First-principles data

When NiLi2TeO6 [Fdd2, #43] is calculated with r²SCAN+U, the theoretical density is 4.79 g/cm^3 and the decomposition energy ΔEd (compound minus competing phases) is 72 meV/atom.

We ran r²SCAN+D4 on (SF2)(CSOF4) [P1] and found that its theoretical density is 2.13 g/cm^3.

We ran r²SCAN+rVV10 on LiNa2As [Cmcm, #63] and found that its theoretical density is 2.38 g/cm^3, its decomposition energy ΔEd (compound minus competing phases) is 65 meV/atom and its atomization energy per atom is 2.31 eV/atom.

In the lab, CrF2 (P21/c) shows a density of 3.79 g/cm³ (298 K). We ran r²SCAN+U+rVV10 on CrF2 [P21/c] and found that its theoretical density is 3.88 g/cm^3.

We ran DFT-PBE on InY3N [Pm-3m, #221] and found that its theoretical density is 5.86 g/cm^3, its decomposition energy ΔEd (compound minus competing phases) is -109 meV/atom, its atomization energy per atom is 5.06 eV/atom and its DOS(EF) is 0.41 per eV per atom.

When Mo2CuO7 [C2/c, #15] is calculated with DFT-r2SCAN, the theoretical density is 5.24 g/cm^3, the decomposition energy ΔEd (compound minus competing phases) is 10 meV/atom and the atomization energy per atom is 5.31 eV/atom.

Experimentally, CrN (NaCl type, Fm-3m) has a cohesive energy of 5.14 eV per atom. Experimentally, CrN (fcc, Fm-3m) has a density of 6.14 g/cm³. When CrN [P63/mmc, #194] (no spin) is calculated with DFT-PBE, the theoretical density is 6.76 g/cm^3, the atomization energy per atom is 5.20 eV/atom and the DOS(EF) is 0.75 per eV per atom.

When TaZrO3F3 [R3, #146] (no spin) is calculated with DFT-r2SCAN, the theoretical density is 4.85 g/cm^3 and the atomization energy per atom is 6.68 eV/atom.

Measurements on SnZrTe (P4/nmm) find a density of 7.826 g/cm³ (tetragonal, calculated from X-ray cell). We ran r²SCAN+rVV10 on SnZrTe [P4/nmm, #129] and found that its theoretical density is 7.71 g/cm^3, its decomposition energy ΔEd (compound minus competing phases) is -51 meV/atom, its atomization energy per atom is 4.81 eV/atom and its DOS(EF) is 0.22 per eV per atom.

As measured, MnSe (cubic, Fm-3m) has a density of 5.45 g/cm³ (298 K). As measured, MnSe (α, Fm-3m) has a cohesive energy of 697.9 kJ/mol (0 K, mass spectrometry). When MnSe [P63/mmc, #194] is calculated with DFT-PBE, the theoretical density is 5.76 g/cm^3, the decomposition energy ΔEd (compound minus competing phases) is 98 meV/atom, the atomization energy per atom is 3.61 eV/atom and the DOS(EF) is 0.06 per eV per atom.

When PbCe3P [Pm-3m, #221] is calculated with DFT-PBE, the theoretical density is 7.02 g/cm^3, the decomposition energy ΔEd (compound minus competing phases) is 197 meV/atom, the atomization energy per atom is 4.54 eV/atom and the DOS(EF) is 2.77 per eV per atom.

When Cu2BaO4 [I41/a, #88] is calculated with DFT-r2SCAN, the theoretical density is 5.87 g/cm^3, the decomposition energy ΔEd (compound minus competing phases) is 42 meV/atom and the atomization energy per atom is 4.43 eV/atom.